At the r2SCAN+U level, rock-salt thulium monotelluride in #225 (4f in valence) shows a Tm spin magnetic moment ms of 1.01 Bohr magnetons.
In the lab, Tm (P63/mmc) shows an ordered moment of 7 μB (hexagonal, for Tm, neutron diffraction). At the BEEF-vdW level, hcp thulium (remark: 4f moments left out) shows a Tm spin magnetic moment ms of 0.00 Bohr magnetons.